Calculated properties

Mn₄Co₃Ni [I4/mmm, #139] was studied in GGA-PBEsol, where its mean density of states in a window of roughly ±0.2 eV centred on E_F equals 0.868 states/eV per atom, its near-E_F spin polarization equals 61.53 %, its largest local spin magnetic moment μ_spin equals 2.986 Bohr magnetons, its MAE per atom (> 0 for easy axis) equals 0.000 meV/atom, its MCA energy density (+ easy axis, − easy plane) equals -0.003 MJ/m³ and its orbital moment m_orb of the most strongly magnetic element equals 0.011 Bohr magnetons.

Within r²SCAN, BaSrPt2Al3 [Cm] is found to have a mean density of states in a window of roughly ±0.2 eV centred on E_F of 0.449 states/eV per atom.

Within r²SCAN, Pd₇Hg [Fm3̄m, #225] (remark: doubtful) is found to have a mean density of states in a window of roughly ±0.2 eV centred on E_F of 1.570 states/eV per atom.

Within r²SCAN, Y₂PdAg [Fm3̄m, #225] is found to have a mean density of states in a window of roughly ±0.2 eV centred on E_F of 0.674 states/eV per atom, a mean carrier speed at the Fermi energy of 5.708 10⁵ m/s, a polycrystalline shear modulus in the Voigt-Reuss-Hill approximation of 29.07 GPa, a Young's modulus (Voigt–Reuss–Hill average) of 78.20 GPa, a stiffness matrix element C11 of 122.4 GPa and a stiffness matrix element C12 of 64.91 GPa.

L12-ordered Au₃Cu (-1% (111) biaxial strain) was studied in TM (remark: doubtful), where its mean density of states in a window of roughly ±0.2 eV centred on E_F equals 0.310 states/eV per atom and its mean carrier speed at the Fermi energy equals 8.733 10⁵ m/s.

yttrium monotelluride [P6₃/mmc, #194] was studied in mTASK (remark: doubtful), where its mean density of states in a window of roughly ±0.2 eV centred on E_F equals 0.346 states/eV per atom.

AgCu [P4/mmm, #123] (+1% [100] uniaxial strain) was studied in GGA-PBEsol, where its mean density of states in a window of roughly ±0.2 eV centred on E_F equals 0.285 states/eV per atom and its total energy per atom referenced to zero strain equals 0.194 meV/atom.

Ba₂LaCoO₆ [Fm3̄m, #225] (+2% biaxial strain in (001), no Poisson relaxation) was studied in r²SCAN, where its mean density of states in a window of roughly ±0.2 eV centred on E_F equals 0.564 states/eV per atom, its near-E_F spin polarization equals -99.97 %, its largest local spin magnetic moment μ_spin equals 1.498 Bohr magnetons and its average in-plane normal stress (+ tensile, − compressive) equals 5.843 GPa.

NiCo₆Ge [P6̄m2, #187] (-0.75% (0001) biaxial strain) was studied in vdW-DF2, where its mean density of states in a window of roughly ±0.2 eV centred on E_F equals 1.306 states/eV per atom, its near-E_F spin polarization equals -71.51 %, its largest local spin magnetic moment μ_spin equals 1.511 Bohr magnetons, its total energy per atom referenced to zero strain equals 1.272 meV/atom and its average in-plane normal stress (+ tensile, − compressive) equals -2.385 GPa.

Within r²SCAN, Ba₂Pt₄GeSb₃ [P4̄m2, #115] (+0.8% (110) biaxial strain) (remark: doubtful) is found to have a mean density of states in a window of roughly ±0.2 eV centred on E_F of 0.535 states/eV per atom.

Within r²SCAN, V8Mo [I4/mmm] is found to have a mean density of states in a window of roughly ±0.2 eV centred on E_F of 1.458 states/eV per atom.

NbAu₅ [Cmmm, #65] (+1% (001) biaxial strain) was studied in r²SCAN+SOC, where its mean density of states in a window of roughly ±0.2 eV centred on E_F equals 0.771 states/eV per atom, its total energy per atom referenced to zero strain equals 0.779 meV/atom and its average in-plane normal stress (+ tensile, − compressive) equals 0.808 GPa.

HfTiNb₂Si₄ [Pmmm, #47] was studied in r²SCAN+SOC, where its mean density of states in a window of roughly ±0.2 eV centred on E_F equals 0.494 states/eV per atom.

Within rVV10, In₂AsP [P4/mmm, #123] is found to have a mean density of states in a window of roughly ±0.2 eV centred on E_F of 0.638 states/eV per atom.

Ir₂SnB₂ [I4/mmm, #139] was studied in SCAN, where its mean density of states in a window of roughly ±0.2 eV centred on E_F equals 0.293 states/eV per atom.

Within MS2, β-molybdenum digermanide [I4/mmm, #139] (+2.4% biaxial strain in (100), no Poisson relaxation) is found to have a mean density of states in a window of roughly ±0.2 eV centred on E_F of 0.219 states/eV per atom and a mean carrier speed at the Fermi energy of 3.739 10⁵ m/s.

Y₃SiN [Pm3̄m, #221] (lattice parameters set to Y₃GeN values) was studied in GGA-PBEsol, where its mean density of states in a window of roughly ±0.2 eV centred on E_F equals 0.551 states/eV per atom.

Within TASK, AgTeS₂ [Pmn2₁, #31] (at 2 GPa) is found to have a mean density of states in a window of roughly ±0.2 eV centred on E_F of 0.177 states/eV per atom.

Nb₅Mn [P4/mmm, #123] (+2% axial strain along [100] at fixed cross-section) was studied in TPSS, where its mean density of states in a window of roughly ±0.2 eV centred on E_F equals 0.996 states/eV per atom.

Ni₅GaP [P4/mmm, #123] (+2% (100) biaxial strain) was studied in GGA-PBEsol, where its mean density of states in a window of roughly ±0.2 eV centred on E_F equals 0.196 states/eV per atom, its total energy per atom referenced to zero strain equals 7.966 meV/atom and its average in-plane normal stress (+ tensile, − compressive) equals 5.529 GPa.

Within BLYP, V₂Pd₃ [I4/mmm, #139] is found to have a mean density of states in a window of roughly ±0.2 eV centred on E_F of 1.050 states/eV per atom.

Within LAK, Sr₂Pd₄ZnPb₃ [P4̄m2, #115] is found to have a mean density of states in a window of roughly ±0.2 eV centred on E_F of 0.481 states/eV per atom.

La₂Ir₃GaSi₄ [P4̄m2, #115] was studied in v2-sregTM, where its mean density of states in a window of roughly ±0.2 eV centred on E_F equals 0.633 states/eV per atom.

Within GGA-PBEsol, Ti₄ZrFe₅ [P4/mmm, #123] (lattice parameters set to Hf₄ZrFe₅ values) is found to have a mean density of states in a window of roughly ±0.2 eV centred on E_F of 0.507 states/eV per atom, a near-E_F spin polarization of 32.00 % and a largest local spin magnetic moment μ_spin of 0.197 Bohr magnetons.